Calculated properties

## TiSn3O8 (space group C2/m)
DFT-PBEsol results
mean distance d_avg of the 6 nearest atoms from the Ti site: 1.976 Å